Computed values

1. ScBN2 (P4/mmm): PW91 (remark: doubtful) density of states within about 0.2 eV of the Fermi level 0.173 states/eV per atom
2. Hg2Sb2Te5 (P-3m1), +1% equibiaxial strain in (0001): LDA (remark: doubtful) density of states within about 0.2 eV of the Fermi level 0.235 states/eV per atom
3. La3Si2 (P4/mbm), at a pressure of 4 GPa: PBEsol density of states within about 0.2 eV of the Fermi level 1.095 states/eV per atom
4. TiSnTaS6 (P3m1), +1% biaxial strain in the (0001) plane: r2SCAN+D3(BJ) density of states within about 0.2 eV of the Fermi level 0.297 states/eV per atom, energy relative to the unstrained cell 2.277 meV/atom, mean in-plane stress, positive in tension 1.852 GPa
5. Mn3Fe3Sn2N2 (P-4m2): PBE density of states within about 0.2 eV of the Fermi level 0.843 states/eV per atom, spin polarisation near the Fermi level -0.58 %, largest spin moment on one atom 2.187 μB
6. TiWNb3Ru5 (Pm): PBE density of states within about 0.2 eV of the Fermi level 0.661 states/eV per atom
7. niobium carbide (P-6m2): PBEsol density of states within about 0.2 eV of the Fermi level 0.806 states/eV per atom, mean Fermi velocity 3.709 10⁵ m/s, shear modulus (Hill average) 105.7 GPa, Young's modulus (Hill average) 282.4 GPa, elastic constant C11 478.2 GPa, elastic constant C12 178.9 GPa; vs experiment: NbC (Fm-3m): shear modulus = 167 GPa (average shear modulus), Young's modulus = 580 GPa
8. V6GaGe (Pm-3), -1% equibiaxial strain in (001): PBEsol density of states within about 0.2 eV of the Fermi level 1.588 states/eV per atom, largest spin moment on one atom 0.000 μB, energy relative to the unstrained cell 0.866 meV/atom, mean in-plane stress, positive in tension -1.616 GPa